transition-state theory on r²SCAN+rVV10 (no better than guessing on published processes) gives the initial uptake of SiH4 with no inhibitor on bare Si(100), with buckled dimers (p(2×2)) versus methylated amorphous SiO2 (a model of SiOCH), with 2.8 Si-CH3 and 1.4 OH per nm² (precursor pressure at the surface 10 Pa) (remark: this method missed its lab check on sticking probabilities; first steps on ideal surfaces, not a film's selectivity; one patch of a glass that a learned potential made; the slab may have a lower form; this approach missed its lab check on selectivity) a log₁₀ of the uptake rate on bare Si relative to that on SiOCH (T = 400 °C) of 10.6, a log₁₀ of the uptake rate on bare Si relative to that on SiOCH (T = 500 °C) of 9.2 and a log₁₀ of the uptake rate on bare Si relative to that on SiOCH (T = 600 °C) of 7.3.